Calculated properties

Calculations on an O atom (neighbours Zn at 1.91 Å (which has 4 O), Zn at 2.00 Å (4 O), In at 2.21 Å (6 O), In at 2.48 Å (7 O); 2.75 Å from the defect) with the most spin in its sphere at interstitial H (charge 0; as H on metal; nearest metals Zn at 1.7 Å, Zn at 1.8 Å, Zn at 2.9 Å, In at 3.1 Å and Zn at 3.2 Å) in amorphous In-Zn oxide (In:Zn = 1:2) with LAK on r2SCAN geometries (remark: a learned potential made the glass; this form is never the stable one in HSE06) yield an isotropic ¹⁷O hyperfine coupling of -40.4 MHz, a principal ¹⁷O hyperfine value (smallest in size) of -10.7 MHz, a principal ¹⁷O hyperfine value (middle in size) of -11.3 MHz and a principal ¹⁷O hyperfine value (largest in size) of -99.4 MHz.